Computed values

Al2 Ge2 K1 La1 [Pmm2, No. 25]; PET-MAD-S 1.6 (machine-learned potential); incompressibility: 56 GPa